Simulation summary

Compound; Space group; Case; Functional; Result; lab value
monoclinic Cr3Ti2WO16; P21/m, No. 11; -; r2SCAN+rVV10; "crystallographic density D_x 3.90 g/cm³; E_hull (compound itself excluded from the hull) 25 meV/atom; crystal binding energy relative to isolated atoms 5.66 eV atom⁻¹"; -
orthorhombic YMnB2(101) slab; Pnma, No. 62; -; DFT (r2SCAN); γ_surf 1.53 J m-2; -
orthorhombic BiAuO3; Pbcm, No. 57; -; hybrid DFT (HSE06); "calculated smallest direct band-gap energy E_g,dir 2.30 eV; calculated fundamental gap including spin–orbit effects 1.86 eV; crystallographic density D_x 10.06 g/cm³; E_hull (compound itself excluded from the hull) 2 meV/atom"; -
orthorhombic thallium lead trichloride (TlPbCl3); Pnma, No. 62; -; DFT (r2SCAN); "shear modulus G 7 GPa; Young's modulus E 19 GPa"; -
rhombohedral YGeTe3; R-3, No. 148; -; hybrid DFT (HSE06); calculated energy gap 1.47 eV; -
Ge2Se3; P-31m; -; hybrid DFT (HSE06); calculated energy gap 2.49 eV; Ge2Se3 (amorphous): optical gap 1.8 eV
Sc2Zr2GeSi2Se; Cmcm; -; DFT (r2SCAN); "Wulff-averaged surface energy 0.63 J m-2; proportion of the equilibrium particle surface occupied by the dominant facet type 63 %; flatness of the crystal's equilibrium form 3.5; particle elongation (Gibbs–Wulff construction) 1.03; particle sphericity from the Wulff construction 0.69; energy of formation of a 5 nm nanocrystal -1.031 eV atom⁻¹"; -
orthorhombic MgRh2IrSnGe(001) slab; Pnma, No. 62; -; DFT (r2SCAN); γ_surf 1.32 J m-2; -
orthorhombic Fe6GeSb3; Cmcm, No. 63; -; DFT (r2SCAN); formation energy 0.13 eV atom⁻¹; -
Zn2Be2TeSe3; Pc; -; hybrid DFT (HSE06); "calculated smallest direct band-gap energy E_g,dir 3.20 eV; calculated fundamental gap including spin–orbit effects 3.01 eV"; -
B31 rhodium monogermanide(111) slab; -; -; DFT (r2SCAN); γ_surf 1.56 J m-2; -
GeSi; Pnma; (111) surface; r2SCAN+rVV10; γ_surf 1.41 J m-2; -
rhombohedral MnFe3NiAl3; R-3m, No. 166; -; DFT (r2SCAN); V/N 12.2 Å³/atom; -
BaIn4O7; Cmcm; (130) surface; DFT (r2SCAN); γ_surf 0.72 J m-2; -
orthorhombic VCo2B4; Immm, No. 71; -; DFT (r2SCAN); V/N 7.7 Å³/atom; -
M-type gadolinium orthotantalate; -; -; hybrid DFT (HSE06); "calculated smallest direct band-gap energy E_g,dir 5.90 eV; calculated fundamental gap including spin–orbit effects 5.72 eV"; -
tetragonal Li8MgNi; P4/nmm, No. 129; -; DFT (r2SCAN); "crystallographic density D_x 1.23 g/cm³; crystal binding energy relative to isolated atoms 1.89 eV atom⁻¹; density of states at the Fermi level 0.444 per eV per atom"; -
tetragonal Fe8Pt; I4/mmm, No. 139; -; DFT (r2SCAN); magnetic moment per atom 2.49 μB per atom; -
rhombohedral Sc5Hf3O9N3; R-3, No. 148; -; hybrid DFT (HSE06); formation energy -3.20 eV atom⁻¹; -
Ta11SeS4; C2/m; no spin; r2SCAN+rVV10; V/N 17.2 Å³/atom; -
Ce2Mo3O12; C2/c; -; DFT (r2SCAN); formation energy -2.70 eV atom⁻¹; -
cubic Sn3Ge20; Pm-3n, No. 223; -; r2SCAN+rVV10; bulk modulus K 60 GPa; -
monoclinic Fe2O(NO3)4(20-1) slab; C2, No. 5; -; r2SCAN+U+rVV10; γ_surf 0.24 J m-2; -
trigonal Ni8CoGe7Te8O48; P312, No. 149; -; r2SCAN+U; V/N 10.6 Å³/atom; -
tetragonal HfRu4Ge2; P42/mnm, No. 136; -; DFT (r2SCAN); formation energy -0.28 eV atom⁻¹; -
spinel dimagnesium silicate; -; Na in an interstitial position (Na(i)); the study of a defect (r2SCAN, against HSE06's band edges, with one trapped carrier's self-interaction removed); "defect formation energy (DFE) with E_F at the center of the band gap, under defect-favoring growth conditions 5.35 eV; sodium interstitial defect formation energy relative to the pure element, with the Fermi level at midgap 4.02 eV"; -
Ni31FeO32; Pm-3m; -; r2SCAN+U; "largest atomic magnetic moment 3.43 μ_B; saturation magnetisation μ_0M_s 0.04 T; FM stabilisation energy against the most favourable competing order -107.4 meV per magnetic atom"; -
triclinic La7PmBi7IO32; P1, No. 1; -; DFT-PBEsol; bulk modulus K 114 GPa; -
Li2HfO3; C2/c; -; hybrid DFT (HSE06); formation energy -2.87 eV atom⁻¹; formation enthalpy -1774 kJ/mol (monoclinic, 298 K)
monoclinic Pd5AgAu3In; C2/m, No. 12; -; DFT (r2SCAN); bulk modulus K 156 GPa; -
tetragonal V4Mn5Al; P4/m, No. 83; -; DFT (r2SCAN); mean formation energy of a set of vacancies 2.45 eV; -
hexagonal SrAg35; P-6m2, No. 187; -; DFT (r2SCAN); formation energy 0.01 eV atom⁻¹; -